{"formula": "amorphous In-Ga-Zn oxide (In:Ga:Zn = 2:3:1)", "case": "O atom (bonded to 1 In and 2 Ga; 3.72 Å from the defect) at interstitial H (charge -1; as a hydroxyl; nearest metals Ga at 2.3 Å, In at 2.7 Å, In at 2.8 Å, In at 3.1 Å and Ga at 3.2 Å)", "xc": "r²SCAN", "remark": "such values missed their lab check; a learned potential made the glass; it may ionize in a larger cell; metals trap two of the electrons, and in HSE06 such forms are almost never as stable as charge +1", "¹⁷O quadrupole coupling constant (C_Q) [MHz]": 3.90, "EFG asymmetry parameter η": 0.63}
{"formula": "Zr interstitial in a-Cu50Ta50", "case": "relaxed from the largest voids, mean over sites", "xc": "PBEsol on r2SCAN geometries", "remark": "the same calculation in r2SCAN missed its lab check; a learned potential made the glass; other atoms move most in some hops; single hops understate the barrier to diffusion", "minimum migration energy for one hop [eV]": 1.46}
{"formula": "hydroxylated α-Al2O3 substrate, (0001) face, bridging OH site density 15.3 nm⁻²", "case": "reaction O-H* + CoCp(CO)2 → O-Co(CO)2* + CpH (first ligand exchange), 1.37 nm² cell", "xc": "r2SCAN+rVV10", "remark": "other bonds change too", "zero-point correction to ΔE_rxn, from the separated reactants to the separated products [eV]": -0.07}
{"formula": "Au (isolated adatom) on HfO2 (monoclinic, bare (-111) face)", "xc": "rev-vdW-DF2", "remark": "the same calculation in r2SCAN+rVV10 missed its lab check on metal adatoms", "adsorption energy relative to the free atom (negative = bound) [eV]": -1.140}
{"formula": "C54-type TiSi2(001), clean and reconstructed, after N adsorption at 5.1 nm⁻²", "case": "1.57 nm² cell", "xc": "RPBE//r2SCAN+rVV10", "remark": "a rebuilt layer, which a real surface needn't reach", "work function [eV]": 4.31, "ΔWF vs. unmodified surface [eV]": 0.01}
{"formula": "(2×1) phase of H-capped Si(001)", "case": "reaction GeH3SiH3(g) + H* → SiH3* + GeH4(g) (exchange with a surface group; the molecule's Si atom gives one of its own H atoms to the leaving group, and takes the surface's) at a surface Si atom, 2.36 nm² cell", "xc": "transition-state theory on rev-vdW-DF2//r2SCAN+rVV10", "remark": "not checked against measurements; a lower path may exist", "log10 of the reaction rate per free site (s⁻¹) from the gas phase at 1 Torr and 400 °C": -9.2, "log10 of the reaction rate per free site (s⁻¹) from the gas phase at 1 Torr and 600 °C": -6.4, "log10 of the reaction rate per free site (s⁻¹) from the gas phase at 1 Torr and 800 °C": -4.7, "log10 of the reaction rate per free site (s⁻¹) from the gas phase at 1 Torr and 1000 °C": -3.4, "common logarithm of the rate coefficient in s⁻¹ for reaction from the adsorbed state at T = 400 °C": -0.8, "common logarithm of the rate coefficient in s⁻¹ for reaction from the adsorbed state at T = 600 °C": 2.4}
{"formula": "amorphous multicomponent oxide with In, Ga and Zn cations in a mole ratio of 5:1:6", "case": "O atom (bonded to 3 In at 2.05 to 2.16 Å), defect-free, quenched sample 5", "xc": "r²SCAN", "remark": "such values missed their lab check; a learned potential made the glass", "¹⁷O quadrupole coupling constant (C_Q) [MHz]": 5.62, "EFG asymmetry parameter η": 0.37}
{"formula": "SiH3CH3(ads) → CH3(ads) + SiH3(ads) on TaSi2(10-12) (Si termination, Br precoverage 7.9 nm⁻²)", "case": "1.53 nm² cell", "xc": "rev-vdW-DF2", "remark": "not checked against measurements; the surface itself rearranges; an adsorbed state may be short-lived; the layer has a lower arrangement that the search missed; may include a further rebuilding of the surface", "reaction energy with each species adsorbed separately [eV]": 1.68}
{"formula": "the aqueous cleavage of the Si-N bond of Si(OH)3-NHSiH3 (a cluster model of silicon nitride) by HF2⁻", "case": "2 further explicit waters, etchant at 1 mol/L, associative path", "xc": "ωB97M-V/SMD//B3LYP-D4", "remark": "this method missed its lab check", "ΔG(separated reactants → reactant complex) at 25 °C [kJ/mol]": 5.3, "ΔG of TS1 for Si-F bond formation at 25 °C with respect to the separate reactants [kJ/mol]": 41.0, "G_rel of the 1st intermediate (adduct, T = 25 °C, referenced to separated reactants) [kJ/mol]": 23.2, "free energy of the second transition state (2 hydrogen transfers) with respect to the isolated reactants at 25 °C [kJ/mol]": 54.4, "ΔG of the second intermediate vs. separated reactants (adduct, 25 °C) [kJ/mol]": 5.0, "free energy at 25 °C of the third activated complex (cleavage of the Si-N bond) with the separated reactants taken as zero [kJ/mol]": 9.3}
{"formula": "α-quartz silicon(IV) oxide", "case": "complex of a Hf substitutional on Si and interstitial Cu (Hf_Si–Cu_i), charge +2, spin 1/2, about C1 symmetry, nucleus: Hf with 4 O at 1.88 to 2.02 Å, part of the defect, 2.97 Å from the atom with the most spin", "xc": "DD-PBE0 on HSE06 geometries", "spin-up minus spin-down electron count in the atom's Voronoi cell [electrons]": -0.003}
{"formula": "gas-phase ligand-exchange reaction RhH(CO)4 + Ga(CH3)3 → Rh(CH3)(CO)4 + GaH(CH3)2", "xc": "ωB97X-D3(BJ)", "bond length r(Rh–H) (reactant 1, reacting bond) [angstrom]": 1.58, "first-reactant Mayer bond order for the Rh–H bond that undergoes reaction": 0.78, "first reactant's Hirshfeld charge on rhodium [e]": 0.16, "r(Ga-C) for the reacting bond of reactant 2 [angstrom]": 1.97, "Mayer bond order of the second reactant's reacting gallium–carbon bond": 1.03, "Hirshfeld atomic charge q(Ga) in the second reactant [e]": 0.52}
{"formula": "gaseous In(NMe3)⁻", "case": "triplet, in loosely held pieces, anion of: (trimethylamine)indium", "xc": "r2SCAN-D4//ωB97X-D3(BJ)", "remark": "the singlet is spin-contaminated, so the true gap is probably about twice this; another form is lower in this method", "singlet–triplet splitting ΔEST (singlet minus triplet, no ZPE) [eV]": 0.10}
{"formula": "hydroxylated monoclinic ZrO2(-111), with 4.5 bridging OH per nm²", "case": "C atom (bonded to 2 H, C and Si) of intact adsorbed Si(nPr)(OMe)3, coverage 0.75 per nm²", "xc": "r2SCAN+rVV10", "remark": "a bond of the surface opens", "r(C-H) [angstrom]": 1.09, "d(C–C) [angstrom]": 1.54, "r(C-Si) [angstrom]": 1.90, "z coordinate relative to the highest non-hydrogen atom of the slab without adsorbate [angstrom]": 2.8}
{"formula": "GaN(10-10), with one F on each top Ga and one H on each top N", "case": "N atom (in C8H25HfN4; bonded to 2 C and Hf; one of 3 alike) of reacted Hf(NMe2)4 (turned into C8H25HfN4 (with H from the slab, on F)), coverage 1.01 per nm²", "xc": "PBEsol ΔSCF on r2SCAN+rVV10 geometries", "remark": "not checked against measurements; other products may be lower", "N 1s binding energy shift relative to N bonded to 2 C and one Hf in gas-phase TDMAH [eV]": 0.61}
{"formula": "Al(CH3)3* → Al(CH3)2* + CH3* elementary step on rhodium (211) with 1.7 acac ligands per square nanometre", "case": "1.78 nm² cell, acac: acetylacetonate", "xc": "harmonic transition-state theory on optB88-vdW//rev-vdW-DF2", "remark": "the same calculation in rev-vdW-DF2 missed its lab check on clean surfaces' barriers; an adsorbed state may be short-lived; it may split as it lands; only an estimate, as no saddle converged; may be too fast, as any rise to the separated fragments isn't counted", "log10 kf(200 °C) in s⁻¹": 10.1, "log10 kf(300 °C) in s⁻¹": 10.6, "log10 kf(400 °C) in s⁻¹": 11.0}
{"formula": "hydrogen-terminated Ge(111) surface", "case": "reaction Ga(CH3)3(g) + H* → Ga(CH3)2* + CH4(g) (exchange with a surface group; the two bonds swap partners) at a surface Ge atom, 1.25 nm² cell", "xc": "r2SCAN+rVV10", "Ga-Ge bond length of the newly formed bond in the product [angstrom]": 2.44}